formula & case & theory & remark & O 1s binding energy shift relative to the average inside the defect-free amorphous HfO2 [eV] \\
\hline
non-crystalline HfO2 on top of a single WS2 monolayer & O atom (bonded to 2 Hf at 1.89 to 2.07 Å with an angle of 144°; 0.0 Å from the defect's centre; 2.0 Å into the amorphous HfO2 from the interface) at an O dangling bond (backed by one Hf) (charge -1; 2.0 Å into the amorphous HfO2 from the interface) in a stack & HSE06 ΔSCF on HSE06+D3(BJ) geometries & atoms' shifts narrowly missed their lab check; one small model of the interface & -1.46 \\